DFT results

[DFT-r2SCAN] Ba2CuO3 (Immm), +2.4% [010] uniaxial strain: N(E) within ~0.2 eV of E_F = 0.117 states/eV per atom, ΔE vs. the undeformed cell = 3.278 meV per atom, uniaxial stress σ (positive in tension) = 2.727 GPa